{"compound": "α-quartz silica", "system": "arsenic on the silicon site complexed with phosphorus on the silicon site, charge +1, spin 1/2, about C1 symmetry, nucleus: O with 1 P at 1.53 Å and 1 Si at 1.66 Å, 4.32 Å from the atom with the most spin", "method": "r2SCAN on HSE06 geometries", "remark": "this charge is never the stable one", "¹⁷O quadrupole coupling constant [MHz]": -6.97, "spin-up minus spin-down electron count in the atom's Voronoi cell [electrons]": 0.020}